Computed values

With DD-RSH-CAM, we obtain for a P interstitial defect in 2H-molybdenum disulphide (remark: a lower state may be missing; this method missed its lab check on levels) a classical energy barrier to non-radiative electron capture by the defect in charge state 0 of 3.89 eV.